Crystal & Symmetry & System & Functional & Remark & Result \\
\hline
TlCu6S4 & I4/mmm, No. 139 & r2SCAN-optimized geometry & PBEsol + Boltzmann transport with a constant mean free path & the same calculation in r2SCAN missed its lab check; so anisotropic that a polycrystal's value can lie far from the mean & ordinary Hall effect (OHE) coefficient in a weak a-axis magnetic field at 295 K (negative for electrons) 5.70 ×10⁻¹⁰ m³/C; normal Hall coefficient at 295 K in a weak magnetic field parallel to c (negative for n-type conduction) 10.1 ×10⁻¹⁰ m³/C; orientation-averaged normal Hall coefficient at 295 K (low field, negative for n-type conduction) 7.17 ×10⁻¹⁰ m³/C \\
NiRhAs & P4/nmm, No. 129 & r2SCAN-optimized geometry & HSE06 + Boltzmann transport with a constant mean free path & the same calculation in r2SCAN missed its lab check & ordinary Hall effect (OHE) coefficient in a weak a-axis magnetic field at 295 K (negative for electrons) -5.06 ×10⁻¹⁰ m³/C; normal Hall coefficient at 295 K in a weak magnetic field parallel to c (negative for n-type conduction) 0.658 ×10⁻¹⁰ m³/C; orientation-averaged normal Hall coefficient at 295 K (low field, negative for n-type conduction) -3.16 ×10⁻¹⁰ m³/C \\
hexagonal TaSi2 & - & r2SCAN-optimized geometry & HSE06 + Boltzmann transport with a constant relaxation time & the same calculation in r2SCAN missed its lab check on Hall coefficients for a constant mean free path; the mean Hall coefficient's sign depends on the scattering that is assumed & ordinary Hall effect (OHE) coefficient in a weak a-axis magnetic field at 295 K (negative for electrons) -1.57 ×10⁻¹⁰ m³/C; normal Hall coefficient at 295 K in a weak magnetic field parallel to c (negative for n-type conduction) 3.25 ×10⁻¹⁰ m³/C; orientation-averaged normal Hall coefficient at 295 K (low field, negative for n-type conduction) 0.037 ×10⁻¹⁰ m³/C \\
Hf3Au2Al & Fd-3m, No. 227 & r2SCAN-optimized geometry & r²SCAN+SOC + Boltzmann transport with a constant mean free path & the same calculation in r2SCAN missed its lab check & normal Hall coefficient at 295 K (low field, negative for n-type conduction) -1.25 ×10⁻¹⁰ m³/C \\
TaFeP & Pnma, No. 62 & crystal structure from r2SCAN, cell edges b, a, c in order of increasing length & r²SCAN + Boltzmann transport with a constant mean free path & this method missed its lab check; the bands' parts of the mean Hall coefficient nearly cancel, so unequal scattering could change even its sign & ordinary Hall effect (OHE) coefficient in a weak a-axis magnetic field at 295 K (negative for electrons) -5.23 ×10⁻¹⁰ m³/C; ordinary low-field Hall coefficient RH for B ∥ b at 295 K (negative for electrons) 3.85 ×10⁻¹⁰ m³/C; normal Hall coefficient at 295 K in a weak magnetic field parallel to c (negative for n-type conduction) -8.20 ×10⁻¹⁰ m³/C; orientation-averaged normal Hall coefficient at 295 K (low field, negative for n-type conduction) -3.19 ×10⁻¹⁰ m³/C \\
Ba3Ir4Ge16 & I4/mmm, No. 139 & r2SCAN-optimized geometry & LAK + Boltzmann transport with a constant relaxation time & the same calculation in r2SCAN missed its lab check on Hall coefficients for a constant mean free path; a component's sign depends on the scattering that is assumed & ordinary Hall effect (OHE) coefficient in a weak a-axis magnetic field at 295 K (negative for electrons) 4.83 ×10⁻¹⁰ m³/C; normal Hall coefficient at 295 K in a weak magnetic field parallel to c (negative for n-type conduction) 0.661 ×10⁻¹⁰ m³/C; orientation-averaged normal Hall coefficient at 295 K (low field, negative for n-type conduction) 3.44 ×10⁻¹⁰ m³/C \\
Na2AuSn3 & P63/mmc, No. 194 & r2SCAN-optimized geometry & LAK + Boltzmann transport with a constant mean free path & the same calculation in r2SCAN missed its lab check; the mean Hall coefficient's sign depends on the scattering that is assumed & ordinary Hall effect (OHE) coefficient in a weak a-axis magnetic field at 295 K (negative for electrons) -8.56 ×10⁻¹⁰ m³/C; normal Hall coefficient at 295 K in a weak magnetic field parallel to c (negative for n-type conduction) 11.1 ×10⁻¹⁰ m³/C; orientation-averaged normal Hall coefficient at 295 K (low field, negative for n-type conduction) -2.02 ×10⁻¹⁰ m³/C \\
CaPb & P4/mmm, No. 123 & r2SCAN-optimized geometry & r²SCAN + Boltzmann transport with a constant relaxation time & this method missed its lab check on Hall coefficients for a constant mean free path; the lattice has imaginary phonons at 295 K in one or more functionals; the mean Hall coefficient's sign depends on the scattering that is assumed; so anisotropic that a polycrystal's value can lie far from the mean & ordinary Hall effect (OHE) coefficient in a weak a-axis magnetic field at 295 K (negative for electrons) 0.184 ×10⁻¹⁰ m³/C; normal Hall coefficient at 295 K in a weak magnetic field parallel to c (negative for n-type conduction) -0.525 ×10⁻¹⁰ m³/C; orientation-averaged normal Hall coefficient at 295 K (low field, negative for n-type conduction) -0.053 ×10⁻¹⁰ m³/C \\
LuAuGe & P63mc, No. 186 & r2SCAN-optimized geometry & PBEsol + Boltzmann transport with a constant relaxation time & the same calculation in r2SCAN missed its lab check on Hall coefficients for a constant mean free path; the mean Hall coefficient's sign depends on the scattering that is assumed & ordinary Hall effect (OHE) coefficient in a weak a-axis magnetic field at 295 K (negative for electrons) 55.8 ×10⁻¹⁰ m³/C; normal Hall coefficient at 295 K in a weak magnetic field parallel to c (negative for n-type conduction) 70.1 ×10⁻¹⁰ m³/C; orientation-averaged normal Hall coefficient at 295 K (low field, negative for n-type conduction) 60.6 ×10⁻¹⁰ m³/C \\
L12 ScGa3 & Pm-3m, No. 221 & r2SCAN-optimized geometry & r²SCAN+SOC + Boltzmann transport with a constant mean free path & the same calculation in r2SCAN missed its lab check & normal Hall coefficient at 295 K (low field, negative for n-type conduction) -1.69 ×10⁻¹⁰ m³/C \\
WNiP2 & P63/mmc & r2SCAN structure & PBEsol + Boltzmann transport with a constant mean free path & the same calculation in r2SCAN missed its lab check & ordinary Hall effect (OHE) coefficient in a weak a-axis magnetic field at 295 K (negative for electrons) 0.423 ×10⁻¹⁰ m³/C; normal Hall coefficient at 295 K in a weak magnetic field parallel to c (negative for n-type conduction) -9.17 ×10⁻¹⁰ m³/C; orientation-averaged normal Hall coefficient at 295 K (low field, negative for n-type conduction) -2.77 ×10⁻¹⁰ m³/C \\
Pd5InSe & P4/mmm, No. 123 & r2SCAN-optimized geometry & LAK + Boltzmann transport with a constant mean free path & the same calculation in r2SCAN missed its lab check & ordinary Hall effect (OHE) coefficient in a weak a-axis magnetic field at 295 K (negative for electrons) -8.78 ×10⁻¹⁰ m³/C; normal Hall coefficient at 295 K in a weak magnetic field parallel to c (negative for n-type conduction) -0.690 ×10⁻¹⁰ m³/C; orientation-averaged normal Hall coefficient at 295 K (low field, negative for n-type conduction) -6.08 ×10⁻¹⁰ m³/C \\
Hf2Ni & I4/mcm & r2SCAN structure & HSE06 + Boltzmann transport with a constant mean free path & the same calculation in r2SCAN missed its lab check; a component's sign depends on the scattering that is assumed & ordinary Hall effect (OHE) coefficient in a weak a-axis magnetic field at 295 K (negative for electrons) 6.51 ×10⁻¹⁰ m³/C; normal Hall coefficient at 295 K in a weak magnetic field parallel to c (negative for n-type conduction) 5.32 ×10⁻¹⁰ m³/C; orientation-averaged normal Hall coefficient at 295 K (low field, negative for n-type conduction) 6.11 ×10⁻¹⁰ m³/C \\
L21 Au2ScAl & - & r2SCAN-optimized geometry & PBEsol + Boltzmann transport with a constant relaxation time & the same calculation in r2SCAN missed its lab check on Hall coefficients for a constant mean free path & normal Hall coefficient at 295 K (low field, negative for n-type conduction) 0.115 ×10⁻¹⁰ m³/C \\
SrCd2 & Imma, No. 74 & crystal structure from r²SCAN, cell edges a, b, c in order of increasing length & PBEsol + Boltzmann transport with a constant relaxation time & the same calculation in r2SCAN missed its lab check on Hall coefficients for a constant mean free path & ordinary Hall effect (OHE) coefficient in a weak a-axis magnetic field at 295 K (negative for electrons) -2.69 ×10⁻¹⁰ m³/C; ordinary low-field Hall coefficient RH for B ∥ b at 295 K (negative for electrons) 6.42 ×10⁻¹⁰ m³/C; normal Hall coefficient at 295 K in a weak magnetic field parallel to c (negative for n-type conduction) 1.37 ×10⁻¹⁰ m³/C; orientation-averaged normal Hall coefficient at 295 K (low field, negative for n-type conduction) 1.70 ×10⁻¹⁰ m³/C \\
NaPd3Si2 & Imm2 & r2SCAN structure, axes c < a < b & HSE06 + Boltzmann transport with a constant mean free path & the same calculation in r2SCAN missed its lab check & ordinary Hall effect (OHE) coefficient in a weak a-axis magnetic field at 295 K (negative for electrons) 3.24 ×10⁻¹⁰ m³/C; ordinary low-field Hall coefficient RH for B ∥ b at 295 K (negative for electrons) -13.9 ×10⁻¹⁰ m³/C; normal Hall coefficient at 295 K in a weak magnetic field parallel to c (negative for n-type conduction) -7.57 ×10⁻¹⁰ m³/C; orientation-averaged normal Hall coefficient at 295 K (low field, negative for n-type conduction) -6.09 ×10⁻¹⁰ m³/C \\
HfOs2 & P63/mmc & r2SCAN structure & r²SCAN + Boltzmann transport with a constant mean free path & this method missed its lab check; the bands' parts of the mean Hall coefficient nearly cancel, so unequal scattering could change even its sign & ordinary Hall effect (OHE) coefficient in a weak a-axis magnetic field at 295 K (negative for electrons) 0.348 ×10⁻¹⁰ m³/C; normal Hall coefficient at 295 K in a weak magnetic field parallel to c (negative for n-type conduction) -3.65 ×10⁻¹⁰ m³/C; orientation-averaged normal Hall coefficient at 295 K (low field, negative for n-type conduction) -0.983 ×10⁻¹⁰ m³/C \\
BaPtCd2 & Cmcm & r2SCAN structure, axes a < c < b & PBEsol + Boltzmann transport with a constant relaxation time & the same calculation in r2SCAN missed its lab check on Hall coefficients for a constant mean free path; a component's sign depends on the scattering that is assumed; so anisotropic that a polycrystal's value can lie far from the mean & ordinary Hall effect (OHE) coefficient in a weak a-axis magnetic field at 295 K (negative for electrons) 3.03 ×10⁻¹⁰ m³/C; ordinary low-field Hall coefficient RH for B ∥ b at 295 K (negative for electrons) 3.50 ×10⁻¹⁰ m³/C; normal Hall coefficient at 295 K in a weak magnetic field parallel to c (negative for n-type conduction) -0.593 ×10⁻¹⁰ m³/C; orientation-averaged normal Hall coefficient at 295 K (low field, negative for n-type conduction) 1.98 ×10⁻¹⁰ m³/C \\
mitrofanovite Pt3Te4 & R-3m & r2SCAN structure & r²SCAN + Boltzmann transport with a constant mean free path & this method missed its lab check; without dispersion, so weakly bound layers or chains may lie too far apart; so anisotropic that a polycrystal's value can lie far from the mean & ordinary Hall effect (OHE) coefficient in a weak a-axis magnetic field at 295 K (negative for electrons) 3.52 ×10⁻¹⁰ m³/C; normal Hall coefficient at 295 K in a weak magnetic field parallel to c (negative for n-type conduction) 4.70 ×10⁻¹⁰ m³/C; orientation-averaged normal Hall coefficient at 295 K (low field, negative for n-type conduction) 3.91 ×10⁻¹⁰ m³/C \\
Sr2Nb5O9 & P4/mmm & r2SCAN structure & LAK + Boltzmann transport with a constant mean free path & the same calculation in r2SCAN missed its lab check; so anisotropic that a polycrystal's value can lie far from the mean & ordinary Hall effect (OHE) coefficient in a weak a-axis magnetic field at 295 K (negative for electrons) -2.85 ×10⁻¹⁰ m³/C; normal Hall coefficient at 295 K in a weak magnetic field parallel to c (negative for n-type conduction) -4.32 ×10⁻¹⁰ m³/C; orientation-averaged normal Hall coefficient at 295 K (low field, negative for n-type conduction) -3.34 ×10⁻¹⁰ m³/C \\
LiRuSn4 & I4/mcm, No. 140 & r2SCAN-optimized geometry & HSE06 + Boltzmann transport with a constant mean free path & the same calculation in r2SCAN missed its lab check; so anisotropic that a polycrystal's value can lie far from the mean & ordinary Hall effect (OHE) coefficient in a weak a-axis magnetic field at 295 K (negative for electrons) 6.59 ×10⁻¹⁰ m³/C; normal Hall coefficient at 295 K in a weak magnetic field parallel to c (negative for n-type conduction) 16.6 ×10⁻¹⁰ m³/C; orientation-averaged normal Hall coefficient at 295 K (low field, negative for n-type conduction) 9.94 ×10⁻¹⁰ m³/C \\
NbPtSi & Pnma, No. 62 & crystal structure from r2SCAN, cell edges b, a, c in order of increasing length & r²SCAN+SOC + Boltzmann transport with a constant relaxation time & the same calculation in r2SCAN missed its lab check on Hall coefficients for a constant mean free path & ordinary Hall effect (OHE) coefficient in a weak a-axis magnetic field at 295 K (negative for electrons) -0.853 ×10⁻¹⁰ m³/C; ordinary low-field Hall coefficient RH for B ∥ b at 295 K (negative for electrons) -5.56 ×10⁻¹⁰ m³/C; normal Hall coefficient at 295 K in a weak magnetic field parallel to c (negative for n-type conduction) 5.39 ×10⁻¹⁰ m³/C; orientation-averaged normal Hall coefficient at 295 K (low field, negative for n-type conduction) -0.341 ×10⁻¹⁰ m³/C \\
orthorhombic OsB2 & Pmmn & r2SCAN structure, axes a < c < b & r²SCAN+SOC + Boltzmann transport with a constant relaxation time & the same calculation in r2SCAN missed its lab check on Hall coefficients for a constant mean free path; the mean Hall coefficient's sign depends on the scattering that is assumed & ordinary Hall effect (OHE) coefficient in a weak a-axis magnetic field at 295 K (negative for electrons) 1.51 ×10⁻¹⁰ m³/C; ordinary low-field Hall coefficient RH for B ∥ b at 295 K (negative for electrons) 0.619 ×10⁻¹⁰ m³/C; normal Hall coefficient at 295 K in a weak magnetic field parallel to c (negative for n-type conduction) 4.15 ×10⁻¹⁰ m³/C; orientation-averaged normal Hall coefficient at 295 K (low field, negative for n-type conduction) 2.09 ×10⁻¹⁰ m³/C \\
AgCdSb & F-43m, No. 216 & - & PBEsol + Boltzmann transport with electron-phonon scattering & the same calculation in r2SCAN missed its lab check on Hall coefficients for a constant mean free path; without dispersion, so weakly bound layers or chains may lie too far apart; may not be converged & normal Hall coefficient at 295 K (low field, negative for n-type conduction) 0.291 ×10⁻¹⁰ m³/C; phonon-limited Hall mobility μH at 295 K 1.2 cm² V⁻¹ s⁻¹ \\